First-principles data

With HISS, we obtain for the neutral O vacancy (V_O) (next to 3 Fe and 1 Mn) in MnZnFe4O8 (space group F-43m) (supercell size: 28 atoms) a total spin magnetic moment of the cell of 18 Bohr magnetons and a largest local magnetic moment (spin contribution) of 4.284 Bohr magnetons. With r2SCAN, we obtain for a Te-on-Mg substitution (Te_Mg) in LiNbO3-type MgTiO3 (space group R3c) (substituted fraction x = 1/8) a total spin magnetic moment of the cell of 2 Bohr magnetons and a largest local magnetic moment (spin contribution) of 0.356 Bohr magnetons. With PBEsol, we obtain for a Cr-on-Ti substitution (Cr_Ti) (site 1 of 2) in hexagonal BaTiO3 (space group P63/mmc) (substituted fraction x = 1/6) a total spin magnetic moment of the cell of 2 Bohr magnetons and a largest local magnetic moment (spin contribution) of 1.834 Bohr magnetons. Calculations on a S-on-N substitution (S_N) in Y4AlSiNO8 (space group P21/c) (substituted fraction x = 1/4) with PBEsol+SOC yield a total spin magnetic moment of the cell of 1 Bohr magnetons, a largest local magnetic moment (spin contribution) of 0.108 Bohr magnetons and a magnitude of the largest atomic orbital magnetic moment of 0.002 Bohr magnetons. Calculations on a C-on-N substitution (C_N) (next to 2 In and 4 Sc) in Sc3InN4 (space group I4/mmm) (with 12.5% carbon) with r2SCAN (remark: doubtful: the moment doesn't fit the electron count, so bands are partly filled on this k-mesh) yield a total spin magnetic moment of the cell of 0.525 Bohr magnetons and a largest local magnetic moment (spin contribution) of 0.143 Bohr magnetons. Calculations on the neutral Au vacancy (V_Au) (site 4 of 7) in MnAu14Ge (space group Amm2) (supercell size: 32 atoms) with r2SCAN (remark: doubtful) yield a total spin magnetic moment of the cell of 8.588 Bohr magnetons. With PBEsol, we obtain for a Co-on-Nb substitution (Co_Nb) in Nb2O5 (space group C2/m) (with 12.5% cobalt) a total spin magnetic moment of the cell of 4 Bohr magnetons and a largest local magnetic moment (spin contribution) of 2.216 Bohr magnetons. With rVV10, we obtain for Fe substituting for Hg in cinnabar (HgS) (space group P3221) (1 in 12) a total spin magnetic moment of the cell of 4 Bohr magnetons and a largest local magnetic moment (spin contribution) of 3.226 Bohr magnetons. With r2SCAN, we obtain for an As-on-S substitution (As_S) (next to 4 Cd) in CdZnS2 (space group Pmm2) (substituted fraction x = 1/12) (remark: doubtful) a total spin magnetic moment of the cell of 0.328 Bohr magnetons and a largest local magnetic moment (spin contribution) of 0.081 Bohr magnetons. Calculations on a Mn-on-Sc substitution (Mn_Sc) in hexagonal delafossite ScCuO2 (substituted fraction x = 1/8) with rVV10+SOC yield a total spin magnetic moment of the cell of 3.998 Bohr magnetons, a largest local magnetic moment (spin contribution) of 3.648 Bohr magnetons and a magnitude of the largest atomic orbital magnetic moment of 0.019 Bohr magnetons. With r2SCAN, we obtain for a Te-on-Cl substitution (Te_Cl) in LuWO4Cl (space group P-1) (substituted fraction x = 1/4) a total spin magnetic moment of the cell of 0.999 Bohr magnetons and a largest local magnetic moment (spin contribution) of 0.473 Bohr magnetons. With PBEsol, we obtain for W substituting for Mo in PrTlMo2O8 (space group P4/nnc) (1 in 4) a total spin magnetic moment of the cell of 4 Bohr magnetons and a largest local magnetic moment (spin contribution) of 1.856 Bohr magnetons. Calculations on the neutral Cl vacancy (V_Cl) in CaInClBr2 (space group Cmcm) (supercell size: 30 atoms) with TASK yield a total spin magnetic moment of the cell of 1 Bohr magnetons and a largest local magnetic moment (spin contribution) of 0.116 Bohr magnetons. With r2SCAN, we obtain for a S-on-Cl substitution (S_Cl) in Ba3In2O5Cl2 (space group I4/mmm) (substituted fraction x = 1/4) (remark: doubtful: the moment doesn't fit the electron count, so bands are partly filled on this k-mesh) a total spin magnetic moment of the cell of 0.750 Bohr magnetons and a largest local magnetic moment (spin contribution) of 0.393 Bohr magnetons. Calculations on a neutral Ga-on-As antisite (site 1 of 6) in In6GaPAs6 (space group R3m) (42-atom cell) with mBEEF (remark: doubtful: the moment doesn't fit the electron count, so bands are partly filled on this k-mesh) yield a total spin magnetic moment of the cell of 0.643 Bohr magnetons and a largest local magnetic moment (spin contribution) of 0.085 Bohr magnetons. With r²SCAN+D3(BJ), we obtain for a neutral Sr vacancy in Sr2ScRuO6 (space group C2/m) (30-atom cell) (remark: not the ground state) a total spin magnetic moment of the cell of 7 Bohr magnetons and a largest local magnetic moment (spin contribution) of 1.440 Bohr magnetons. With rVV10, we obtain for a Pt-on-Pb substitution (Pt_Pb) in rock-salt PbSe (space group Fm-3m) (with 6.25% platinum) (remark: doubtful: the moment doesn't fit the electron count, so bands are partly filled on this k-mesh) a total spin magnetic moment of the cell of 0.518 Bohr magnetons and a largest local magnetic moment (spin contribution) of 0.182 Bohr magnetons. With mBEEF, we obtain for a Cl-on-O substitution (Cl_O) (site 1 of 6) in CdHg2SeO6 (space group P-1) (substituted fraction x = 1/24) a total spin magnetic moment of the cell of 1 Bohr magnetons and a largest local magnetic moment (spin contribution) of 0.209 Bohr magnetons. Calculations on a neutral Sr interstitial in Sr4RuGaO8 (space group Cmmm) (28-atom cell) with PBEsol (remark: not the ground state) yield a total spin magnetic moment of the cell of 4 Bohr magnetons and a largest local magnetic moment (spin contribution) of 1.106 Bohr magnetons. Calculations on a S-on-F substitution (S_F) in Cs3TeO3F3 (space group R3) (substituted fraction x = 1/9) with r²SCAN+D3(BJ) yield a total spin magnetic moment of the cell of 1 Bohr magnetons and a largest local magnetic moment (spin contribution) of 0.461 Bohr magnetons. With PBEsol, we obtain for the neutral W vacancy (V_W) in MnWO4 (space group Cmcm) (supercell size: 36 atoms) (remark: not the ground state) a total spin magnetic moment of the cell of 26 Bohr magnetons and a largest local magnetic moment (spin contribution) of 4.000 Bohr magnetons. Calculations on Ga substituting for Ti in Mg2TiO4 (space group P4122) (1 in 4) with DD-r²SCANH yield a total spin magnetic moment of the cell of 1 Bohr magnetons. With r²SCAN+rVV10, we obtain for a vanadium-on-Ti substitution (site 3 of 3) in PbTi3O7 (space group P21/m) (substituted fraction x = 1/12) a total spin magnetic moment of the cell of 1 Bohr magnetons. Calculations on a Sb-on-Ge substitution (Sb_Ge) (site 2 of 3) in TiGe3O8 (space group Pmmm) (substituted fraction x = 1/9) with LDA (remark: doubtful) yield a total spin magnetic moment of the cell of 0.000 Bohr magnetons and a largest local magnetic moment (spin contribution) of 0.000 Bohr magnetons. Calculations on a Bi-on-Te substitution (Bi_Te) in CdHg2SeTe2 (space group I-4m2) (substituted fraction x = 1/10) with r2SCAN (remark: doubtful) yield a total spin magnetic moment of the cell of 0.500 Bohr magnetons and a largest local magnetic moment (spin contribution) of 0.104 Bohr magnetons. Calculations on a N-on-S substitution (N_S) (next to 1 Cd and 3 Mg) in Mg2Cd3S3Se2 (space group Cm) (substituted fraction x = 1/9) with r2SCAN (remark: doubtful: the moment doesn't fit the electron count, so bands are partly filled on this k-mesh) yield a total spin magnetic moment of the cell of 0.556 Bohr magnetons and a largest local magnetic moment (spin contribution) of 0.143 Bohr magnetons. With mTASK, we obtain for a B-on-O substitution (B_O) in MgO2 (space group Pa-3) (with 3.12% boron) a total spin magnetic moment of the cell of 0.999 Bohr magnetons and a largest local magnetic moment (spin contribution) of 0.153 Bohr magnetons. Calculations on neutral antisite Nb on the Ga sublattice (Nb_Ga) in Nb2Co2GaBi (space group I-42d) (supercell size: 24 atoms) with r²SCAN+rVV10 yield a total spin magnetic moment of the cell of 2 Bohr magnetons and a largest local magnetic moment (spin contribution) of 0.494 Bohr magnetons. With rev-vdW-DF2+U, we obtain for a C-on-O substitution (C_O) (next to 3 Al and 1 Ti) in beta-Al2TiO5 (substituted fraction x = 1/30) a total spin magnetic moment of the cell of 1.999 Bohr magnetons and a largest local magnetic moment (spin contribution) of 0.722 Bohr magnetons. With r2SCAN, we obtain for the neutral P vacancy (V_P) (next to 3 Ag, 1 Cd and 3 La) in LaAgCdP2 (space group P3m1) (supercell size: 45 atoms) (remark: doubtful) a total spin magnetic moment of the cell of 0.250 Bohr magnetons and a largest local magnetic moment (spin contribution) of 0.026 Bohr magnetons. Calculations on a Sr-on-Lu substitution (Sr_Lu) in scheelite LuVO4 (substituted fraction x = 1/4) with BEEF-vdW yield a total spin magnetic moment of the cell of 1 Bohr magnetons and a largest local magnetic moment (spin contribution) of 0.132 Bohr magnetons. Calculations on the neutral Mn vacancy (V_Mn) in MnCo3 (space group P-6m2) (supercell size: 36 atoms) with r2SCAN (remark: doubtful) yield a total spin magnetic moment of the cell of 76.44 Bohr magnetons.